Simulation summary

| Compound | Symmetry | System | Theory | Calculated band gap E_g [eV] |
|---|---|---|---|---|
| SrAgSn | P63/mmc | on the lattice of BaAgSn | optB86b-vdW | 0.00 |